Calculated properties

r²SCAN predicts that monoclinic RbNaZnO2 (C2/c) has a mean electron mass of 0.34 m_e. r²SCAN predicts that tetragonal AgAlGeO4 (I-4) has a mean electron mass of 0.40 m_e. PBEsol gives trigonal YAgS2 (P3m1) a mean electron mass of 0.85 m_e. LDA (VWN) gives CaAg2S2 (P-3m1) a mean electron mass of 0.14 m_e. PBEsol predicts that rhombohedral Cd6PbTe7 (R3m) has a mean electron mass of 0.13 m_e. PBEsol gives trigonal CaZrP2O8 (P-3m1) a mean electron mass of 0.70 m_e. r²SCAN predicts that monoclinic CsRbHOI (Cm) has a mean electron mass of 0.38 m_e. r²SCAN predicts that tetragonal Zr2Ir2BiSb (P-4m2) has a mean electron mass of 0.19 m_e. mBJ gives triclinic Mg2SnGeAsP3 (P1) (remark: doubtful) a mean electron mass of 0.23 m_e. PBEsol gives rhombohedral InAlSe3 (R3c) (remark: doubtful: the gap is so narrow that the bands may be inverted) a mean electron mass of 0.05 m_e. HSE06 predicts that monoclinic Cu2MgSiSe2Te2 (C2) has a mean electron mass of 0.17 m_e. OFR2 predicts that tetragonal Ti4Pt4SnSi3 (I-42m) (remark: doubtful) has a mean electron mass of 0.63 m_e. LDA gives tetragonal Sr3Sc2Li2O5Se2 (I4/mmm) a mean electron mass of 0.44 m_e. r²SCAN predicts that BaSrHf3S8 (Cm) (remark: doubtful) has a mean electron mass of 0.71 m_e. r²SCAN predicts that Sr2CdO3 (Immm) has a mean electron mass of 0.34 m_e. PBEsol predicts that trigonal RaMgPH (P3m1) has a mean electron mass of 0.32 m_e. r²SCAN+D3(BJ)+SOC predicts that monoclinic InGa5Te3Se3 (Cm) has a mean electron mass of 0.27 m_e. r²SCAN-L predicts that rhombohedral AuIrS2 (R-3m) has a mean electron mass of 0.39 m_e. optB88-vdW predicts that AgCdPO4 (I-4) has a mean electron mass of 0.38 m_e. HLE16 gives monoclinic KTlS5 (Cm) a mean electron mass of 1.21 m_e. TM gives Zn5S4Te (I-4m2) (remark: doubtful: the cell isn't fully relaxed) a mean electron mass of 0.17 m_e. r²SCAN+D3(BJ)-ATM predicts that orthorhombic Ba2Sr2AsBiO (Imm2) has a mean electron mass of 0.25 m_e. r²SCAN predicts that tetragonal MgSc2ZrN4 (I-42m) has a mean electron mass of 1.53 m_e. N12 gives Tl2Ti2O7 (C2/m) a mean electron mass of 0.91 m_e. HSE06 predicts that rhombohedral MgHgO2 (R-3m) has a mean electron mass of 0.43 m_e. r²SCAN gives Zn4TeS3 (P63mc) a mean electron mass of 0.19 m_e. TASK gives tetragonal PoGa2S4 (I4/m) a mean electron mass of 0.55 m_e. LDA predicts that trigonal Rb4Se3S (P3m1) has a mean electron mass of 0.56 m_e. GLLB-SC gives trigonal Pb5HgS6 (P-3m1) a mean electron mass of 0.22 m_e. r²SCAN+D3(BJ) predicts that monoclinic Na2LiO3 (Cm) has a mean electron mass of 0.70 m_e. PBEsol gives Ca2MgO3 (P-3m1) a mean electron mass of 0.66 m_e. OFR2 gives monoclinic GaVO4 (P2/c) a mean electron mass of 1.56 m_e.